[r²SCAN] KTcO3 (Cmmm, #65), (010) surface plane: r2SCAN molecular adsorption energy of H2 = -0.11 eV
[r²SCAN] Ba3NiC6 (P63/m, #176), (0001) surface plane: r2SCAN molecular adsorption energy of H2 = -0.07 eV
[r²SCAN] Ba6OSe2F6 (P-31m, #162), (2-1-11) surface plane: r2SCAN molecular adsorption energy of H2 = -0.06 eV
[r²SCAN] YRhTe (F-43m, #216), (110) surface plane: r2SCAN molecular adsorption energy of H2 = -0.16 eV
[r²SCAN] Ba5W4O15 (R-3m), (0001) surface: r2SCAN molecular adsorption energy of H2 = -0.06 eV
[r²SCAN] RhTi3Se6 (R-3, #148), (11-23) surface plane: r2SCAN molecular adsorption energy of H2 = -0.15 eV
[r²SCAN] KW3Te3 (Pnma, #62), (001) surface plane: r2SCAN molecular adsorption energy of H2 = -0.07 eV
[r²SCAN] Hf3Ge2As4 (Pnma), (101) surface: r2SCAN molecular adsorption energy of H2 = -0.24 eV